{"compound": "MgHg3Se4", "space_group": "Pc", "system": "+2% uniaxial strain along [001]", "method": "BEEF-vdW", "strain energy Es [meV/atom]": 1.299, "uniaxial tensile stress (negative in compression) [GPa]": 0.699}
{"compound": "TiV5", "space_group": "Cmmm, No. 65", "method": "GGA-PBEsol", "average DOS within approximately ±0.2 eV of the Fermi level [states/eV per atom]": 1.719, "shear modulus (VRH average) [GPa]": 33.58, "VRH-averaged elastic modulus E [GPa]": 94.74, "Poisson's ratio from the Hill-averaged bulk and shear moduli": 0.410, "vL (polycrystal) [km s⁻¹]": 5.973, "polycrystalline transverse sound velocity [km s⁻¹]": 2.328}